Computed values

Q: What does WC give for Si$_{3}$C (P3m1, no. 156) (P = 20 GPa)?
A: The electronic density of states near the Fermi level (within about 0.2 eV) is 0.292 states/eV per atom and the mean carrier speed at the Fermi energy is 9.253 10⁵ m/s.

Q: What does AM05 give for Sn$_{3}$PdCa$_{2}$ (Cm, no. 8)?
A: The electronic density of states near the Fermi level (within about 0.2 eV) is 0.447 states/eV per atom.

Task: estimate the DFT-r2SCAN result for ScTi2RuN (I4/mcm).
Answer: electronic density of states near the Fermi level (within about 0.2 eV) 0.893 states/eV per atom

Task: estimate the PBEsol+SOC result for Ru$_{2}$HfSi$_{2}$ (I4/mmm, no. 139).
Answer: electronic density of states near the Fermi level (within about 0.2 eV) 0.352 states/eV per atom

Task: estimate the DFT (LDA) result for SnZnZr$_{4}$C$_{2}$ (P$\bar{6}$m2, no. 187).
Answer: electronic density of states near the Fermi level (within about 0.2 eV) 0.582 states/eV per atom

Q: What does r2SCAN+D3(BJ) give for CaMgSi2Al (I-4m2) (on the lattice of CaMgGa2Al)?
A: The electronic density of states near the Fermi level (within about 0.2 eV) is 0.348 states/eV per atom.

Q: What does HSE06+D3(BJ) give for NbS$_{2}$ (R$\bar{3}$m, no. 166)?
A: The electronic density of states near the Fermi level (within about 0.2 eV) is 0.455 states/eV per atom and the mean carrier speed at the Fermi energy is 5.662 10⁵ m/s.

Q: What does DFT (LDA) give for CoAuTa (P6$_{3}$/mmc, no. 194) (remark: doubtful)?
A: The electronic density of states near the Fermi level (within about 0.2 eV) is 0.761 states/eV per atom.

Task: estimate the DFT-PBEsol result for AgBaGe$_{3}$ (I4mm, no. 107).
Answer: electronic density of states near the Fermi level (within about 0.2 eV) 0.239 states/eV per atom

Q: What does TPSS give for Al$_{5}$CuMoNb (Pmm2, no. 25)?
A: The electronic density of states near the Fermi level (within about 0.2 eV) is 0.329 states/eV per atom.

Q: What does r2SCAN+SOC give for TiTa2Nb3 (P4/mmm)?
A: The electronic density of states near the Fermi level (within about 0.2 eV) is 1.622 states/eV per atom.

Task: estimate the rVV10 result for Zr$_{3}$S$_{4}$Te$_{2}$ (P3m1, no. 156) (-1% isotropic strain within the (0001) plane).
Answer: electronic density of states near the Fermi level (within about 0.2 eV) 0.293 states/eV per atom, strain energy per atom 2.147 meV per atom and average in-plane normal stress (+ tensile, − compressive) -1.225 GPa

Q: What does BEEF-vdW give for Ti4Fe (I4/m) (+0.8% biaxial strain in the (001) plane)?
A: The electronic density of states near the Fermi level (within about 0.2 eV) is 1.343 states/eV per atom, the strain energy per atom is 0.938 meV per atom and the average in-plane normal stress (+ tensile, − compressive) is 1.852 GPa.

Task: estimate the r2SCAN+SOC result for CuRhIrSi (F$\bar{4}$3m, no. 216).
Answer: electronic density of states near the Fermi level (within about 0.2 eV) 0.337 states/eV per atom and mean carrier speed at the Fermi energy 6.265 10⁵ m/s

Task: estimate the rSCAN result for ZrNiAl-type SnPdLa (+3% [11$\bar{2}$0] uniaxial strain).
Answer: electronic density of states near the Fermi level (within about 0.2 eV) 0.271 states/eV per atom

Task: estimate the LDA+SOC result for SrCa2LaNi (P4/mmm).
Answer: electronic density of states near the Fermi level (within about 0.2 eV) 0.828 states/eV per atom

Q: What does DFT-r2SCAN give for ordered Sr$_{0.5}$Ca$_{0.5}$PtGa$_{2}$ (Amm2, no. 38)?
A: The electronic density of states near the Fermi level (within about 0.2 eV) is 0.405 states/eV per atom.

Q: What does vdW-DF-cx give for GeSi$_{3}$C$_{3}$Sn (Amm2, no. 38)?
A: The electronic density of states near the Fermi level (within about 0.2 eV) is 0.092 states/eV per atom.

Task: estimate the DFT (LDA) result for Cu$_{2}$HfLa (P4/mmm, no. 123).
Answer: electronic density of states near the Fermi level (within about 0.2 eV) 1.094 states/eV per atom and mean carrier speed at the Fermi energy 3.300 10⁵ m/s

Q: What does DFT-HSE06 give for PtTa (R$\bar{3}$m, no. 166)?
A: The electronic density of states near the Fermi level (within about 0.2 eV) is 0.605 states/eV per atom and the mean carrier speed at the Fermi energy is 6.551 10⁵ m/s.

Q: What does SCAN+rVV10 give for AlPd$_{2}$La (R$\bar{3}$m, no. 166)?
A: The electronic density of states near the Fermi level (within about 0.2 eV) is 0.528 states/eV per atom and the mean carrier speed at the Fermi energy is 5.561 10⁵ m/s.

Task: estimate the DFT (LDA) result for Ga$_{3}$CuNi$_{2}$ (P$\bar{3}$m1, no. 164) (at the lattice parameters of Ni$_{2}$CuAl$_{3}$).
Answer: electronic density of states near the Fermi level (within about 0.2 eV) 0.285 states/eV per atom

Task: estimate the r2SCAN-L result for AlCuNi$_{2}$ (P4/mmm, no. 123).
Answer: electronic density of states near the Fermi level (within about 0.2 eV) 0.273 states/eV per atom

Task: estimate the rVV10 result for Pt2S2SeTe (Pm).
Answer: electronic density of states near the Fermi level (within about 0.2 eV) 0.243 states/eV per atom, polycrystalline shear modulus in the Voigt-Reuss-Hill approximation 33.99 GPa, Young's modulus (Voigt–Reuss–Hill average) 85.25 GPa and Voigt-Reuss-Hill Poisson ratio ν$_{VRH}$ 0.254

Task: estimate the WC result for ordered Hf$_{1.5}$Ti$_{0.5}$Pd (P4mm, no. 99) (remark: doubtful: the result may owe much to the strain of another method's geometry).
Answer: electronic density of states near the Fermi level (within about 0.2 eV) 0.693 states/eV per atom

Q: What does DFT-PBEsol give for CdCu$_{2}$GeSeTe$_{3}$ (Cm, no. 8) (-1.5% isotropic strain within the (001) plane)?
A: The electronic density of states near the Fermi level (within about 0.2 eV) is 0.059 states/eV per atom, the strain energy per atom is 2.394 meV per atom and the average in-plane normal stress (+ tensile, − compressive) is -0.976 GPa.

Task: estimate the DFT (LDA) result for PbGe4C (I-4m2) (at 3 GPa).
Answer: electronic density of states near the Fermi level (within about 0.2 eV) 0.231 states/eV per atom

Task: estimate the DFT-HSE06 result for ordered PbGe$_{0.5}$Sn$_{0.5}$ (Pmm2, no. 25) (P = 3 GPa).
Answer: electronic density of states near the Fermi level (within about 0.2 eV) 0.153 states/eV per atom

Q: What does DFT-HSE06 give for V5Au (Cmmm)?
A: The electronic density of states near the Fermi level (within about 0.2 eV) is 0.546 states/eV per atom, the polycrystalline shear modulus in the Voigt-Reuss-Hill approximation is 76.60 GPa, the Young's modulus (Voigt–Reuss–Hill average) is 204.4 GPa, the Voigt-Reuss-Hill Poisson ratio ν$_{VRH}$ is 0.334, the aggregate compressional wave velocity V$_{P}$ is 5.796 km s⁻¹ and the polycrystalline shear wave velocity is 2.894 km s⁻¹.

Task: estimate the DFT-r2SCAN result for Zn$_{3}$Cu$_{2}$Ca (P6/mmm, no. 191).
Answer: electronic density of states near the Fermi level (within about 0.2 eV) 0.398 states/eV per atom, intraband plasma frequency ω$_{p}$ (isotropic average) 6.652 eV, Drude ħω_p (ab-plane component) 5.928 eV, Drude plasma energy ħω_p along the c axis 7.902 eV, mean ρ$_{0}$ × λ over crystal directions 10.69 10⁻¹⁶ Ω m² and ab-plane ρ × λ 13.14 10⁻¹⁶ Ω m²

Q: What does DFT-HSE06 give for Ti2W7 (P-3m1)?
A: The electronic density of states near the Fermi level (within about 0.2 eV) is 0.578 states/eV per atom.

Q: What does DFT-PBEsol give for Zr2Al3 (Fdd2)?
A: The electronic density of states near the Fermi level (within about 0.2 eV) is 0.576 states/eV per atom.